Computed values

Calculations on the reaction OH* + HexSH → C6H13S* + H2O (HexSH = hexanethiol) on methylated a-SiO₂ (SiOCH model) with 2.8 Si-CH₃ and 1.4 OH per nm² (surface cell area 1.45 nm²) with r2SCAN+rVV10 (remark: this method missed its lab check on barriers; one patch of a glass that a learned potential made; the slab may have a lower form) yield an activation barrier from the adsorbed state of 1.69 eV and a transition-state level, with the zero of energy at the separated reactants of 0.83 eV. Calculations on the etch step (*Si)GeHCl2 → *SiH + GeCl2(g) (GeCl2 leaving) on Si(111), with one H on each top Si atom (1.15 nm² cell) with RPBE//r2SCAN+rVV10 (remark: r2SCAN+rVV10 missed its lab check on barriers) yield an activation energy of 1.44 eV and a reverse barrier from the adsorbed products of 1.29 eV. Calculations on the etch step (*GeF)(*Si)2SiF + HF(g) → (*GeF)(*Si)SiF2 + *SiH (HF breaking the Si-Si back bond) on Si₀.₅Ge₀.₅(100)-2×1 with one F saturating the dangling bond of each dimer atom (1.22 nm² surface cell, reaction at Si breaking its 2.36 Å bond, initial-state bond distances 1.60 Å (F), 2.35 Å (Si), 2.36 Å (Si) and 2.47 Å (Ge)) with r2SCAN+rVV10 (remark: this method missed its lab check on barriers; one random arrangement of the alloy) yield an activation energy from the adsorbed state of 1.64 eV, a transition-state energy minus the sum of the isolated reactant energies of 1.05 eV and an activation energy of the reverse reaction of 1.99 eV.